Simulation summary

DD-RSH-CAM run on AgZn2GaSe4 (I-42m), Zn on the Ga site (remark: further charges may be stable) finished: transition level above valence band (+1/-1) = 0.34 eV, transition level below conduction band (+1/-1) = 2.04 eV
r2SCAN with HSE06 band edges run on Cu2HgSiTeS3 (Cm), interstitial H atom, under the most favorable growth conditions for the defect finished: formation energy with Fermi level in mid gap = 1.36 eV